Compound, Symmetry, Functional, Direction-averaged hole mass m_h (harmonic mean) [m_e]
S1 Se1 Te2 W2, "P3m1, #156", GLLB-SC, 0.983